Task: estimate the PBEsol result for perovskite SrTiO3 with 1 Y for Ti and 1 Ta for Ti in 4 formula units (lowest arrangement found, stress-free, space group P1, pseudocubic axes a ≤ b ≤ c, single domain at 0 K and fixed strain) (remark: the same calculation in r2SCAN+rVV10 missed its lab check; the cell is polar, so this may be a frozen ferroelectric's response; omits the quantum motion that keeps real SrTiO3 non-polar).
Answer: orientationally averaged static dielectric constant 47.9, ε_a(0) 77.0, static dielectric constant along b 33.2 and static dielectric tensor component ε_cc 33.6

Task: estimate the r2SCAN with HSE06 band edges result for Co replacing Ti (Co_{Ti}) in tetragonal TiPbO3 (remark: a further charge may be stable; this method missed its lab check).
Answer: q_max (stable charge states) 0.00 e and lower limit of the stable charge states -2 e